First-principles data

Task: estimate the LDA result for Al6N3AsP2 (space group P31m).
Answer: density ρ 3.147 g cm⁻³, mean NN distance 2.021 Å, a-axis length 5.990 Å, cell length c 5.786 Å and mean first-shell distance ⟨R⟩ for the Al site 2.009 Å

Q: What does GGA-PBEsol give for trigonal cadmium magnesium sulfide (Cd3Mg5S8) (space group P3m1, trigonal)?
A: The density ρ is 3.175 g cm⁻³, the mean NN distance is 2.463 Å, the a-axis length is 4.051 Å, the cell length c is 26.32 Å and the mean distance between the magnesium site and the 4 closest atoms is 2.456 Å.